First-principles data

baddeleyite (zirconium(IV) oxide), Si atom occupying a Zr lattice site neighboring a Sr atom occupying a Zr lattice site, charge -1, spin 1/2, about C1 symmetry, nucleus: Zr with 7 O at 2.03 to 2.24 Å, 2.21 Å from the atom with the most spin by DFT-HSE06 (remark: this charge is never the stable one; the isotropic part is numerically unsure by about 3 MHz; the isotropic part lacks core polarization) => smallest-magnitude principal value of the ⁹¹Zr hyperfine tensor 6.95 MHz, A(⁹¹Zr) principal value (middle in magnitude) 7.14 MHz, A(⁹¹Zr) principal value (largest in magnitude) 8.49 MHz